Simulation summary

Ac5Pd2O12 [C2/m, #12] was studied in r2SCAN meta-GGA, where its D(EF) with spin-orbit interaction equals 0.47 per eV per atom.

Within r2SCAN+rVV10, SnSbSe3 [P2_1/m, #11] is found to have a D(EF) with spin-orbit interaction of 0.47 per eV per atom.

LaPt3Sn [I4mm] was studied in r2SCAN meta-GGA, where its D(EF) with spin-orbit interaction equals 0.51 per eV per atom.

RhIrGa2 [P4/mmm] was studied in r2SCAN meta-GGA, where its D(EF) with spin-orbit interaction equals 0.34 per eV per atom.

Within r2SCAN meta-GGA, Zr2Ni2SnSb [I-42d] is found to have a D(EF) with spin-orbit interaction of 0.41 per eV per atom.

BaAuZn2 [R3m, #160] was studied in r2SCAN meta-GGA, where its D(EF) with spin-orbit interaction equals 0.48 per eV per atom.

Within r2SCAN meta-GGA, Ca2Rh4ZnSb3 [P-4m2, #115] is found to have a D(EF) with spin-orbit interaction of 0.52 per eV per atom.

Fe3Ir [P2/m] was studied in r2SCAN meta-GGA, where its D(EF) with spin-orbit interaction equals 0.37 per eV per atom and its cohesive energy including spin-orbit coupling equals 5.16 eV/atom.

Within r2SCAN meta-GGA, Sr2Ni3RhSn4 [P-4m2, #115] is found to have a D(EF) with spin-orbit interaction of 0.64 per eV per atom.

BaCuPuSe4 [P21/m] was studied in r2SCAN+rVV10, where its D(EF) with spin-orbit interaction equals 0.30 per eV per atom.

Within r2SCAN meta-GGA, Ca3Au4P2 [C2/m, #12] is found to have a D(EF) with spin-orbit interaction of 0.17 per eV per atom.

Ba2CaPt2 [Immm, #71] was studied in r2SCAN meta-GGA, where its D(EF) with spin-orbit interaction equals 0.48 per eV per atom.

Within r2SCAN meta-GGA, Ni2Pt3 [P-1, #2] is found to have a D(EF) with spin-orbit interaction of 0.90 per eV per atom and a cohesive energy including spin-orbit coupling of 4.99 eV/atom.

AcFePH [P4/nmm] was studied in r2SCAN meta-GGA, where its D(EF) with spin-orbit interaction equals 0.10 per eV per atom.

FePd8Au3 [P-1] was studied in r2SCAN meta-GGA, where its D(EF) with spin-orbit interaction equals 0.58 per eV per atom.

Within r2SCAN+rVV10, SrCaPu2Te4 [P2/m] is found to have a D(EF) with spin-orbit interaction of 0.63 per eV per atom.

Zr2TaAl [Pmmm, #47] was studied in r2SCAN meta-GGA, where its D(EF) with spin-orbit interaction equals 0.76 per eV per atom and its cohesive energy including spin-orbit coupling equals 5.76 eV/atom.

Ba8IrAu2 [C2/m, #12] was studied in r2SCAN meta-GGA, where its D(EF) with spin-orbit interaction equals 0.64 per eV per atom.

Within r2SCAN+U, BiCu3Ni4O12 [Im-3, #204] is found to have a D(EF) with spin-orbit interaction of 0.18 per eV per atom.

Within r2SCAN meta-GGA, HfTa4B6 [Cmmm, #65] is found to have a D(EF) with spin-orbit interaction of 0.14 per eV per atom and a cohesive energy including spin-orbit coupling of 7.58 eV/atom.

Within r2SCAN meta-GGA, Na3Cu2US6 [C2/m, #12] is found to have a D(EF) with spin-orbit interaction of 0.31 per eV per atom.

Y5BTe2 [Pbam] was studied in r2SCAN+rVV10, where its D(EF) with spin-orbit interaction equals 0.60 per eV per atom.

Sr2CeI6 [C2/m, #12] was studied in r2SCAN+rVV10, where its D(EF) with spin-orbit interaction equals 0.43 per eV per atom.

Within r2SCAN meta-GGA, Zr6GaSn2 [P-62m, #189] is found to have a D(EF) with spin-orbit interaction of 0.69 per eV per atom.